DFT results

When Nb_{Si} in cubic perovskite SrSiO3 (1 in 8) is calculated with r2SCAN meta-GGA, the total spin magnetic moment of the cell is 1 Bohr magnetons.